{"formula": "Sc6TaO12(11-20) surface", "sg": "R-3, rhombohedral", "case": "film thickness 9.2 Å", "xc": "GGA-PBEsol", "conduction band minimum below the vacuum level [eV]": 2.0}